Computed values

When gaseous Y(NH2)(OiPr)2 (name: amidodiisopropoxoyttrium) is calculated with ωB97M-V//ωB97X-D3(BJ), the contribution of nitrogen 2p atomic orbitals to the molecular orbital that loses an electron on vertical ionization is 89 %, the contribution of yttrium 4d atomic orbitals to the molecular orbital that loses an electron on vertical ionization is 7 % and the r.m.s. radius of the orbital that loses an electron on vertical ionisation is 1.3 angstrom.

We ran ωB97M-V//ωB97X-D3(BJ) on gaseous BCl2(iPr-amd) (name: dichloro(N,N'-diisopropylacetamidinato)borane) and found that its contribution of nitrogen 2p atomic orbitals to the molecular orbital that loses an electron on vertical ionization is 80 %, its contribution of carbon 2p atomic orbitals to the molecular orbital that loses an electron on vertical ionization is 9 %, its contribution of chlorine 3p atomic orbitals to the molecular orbital that loses an electron on vertical ionization is 5 % and its r.m.s. radius of the orbital that loses an electron on vertical ionisation is 1.9 angstrom.

When gaseous Y(NH2)(NEtMe)2 (name: amidobis(ethylmethylamido)yttrium) is calculated with ωB97M-V//ωB97X-D3(BJ), the contribution of nitrogen 2p atomic orbitals to the molecular orbital that loses an electron on vertical ionization is 73 %, the contribution of hydrogen 1s atomic orbitals to the molecular orbital that loses an electron on vertical ionization is 18 %, the contribution of yttrium 4d atomic orbitals to the molecular orbital that loses an electron on vertical ionization is 4 % and the r.m.s. radius of the orbital that loses an electron on vertical ionisation is 1.7 angstrom.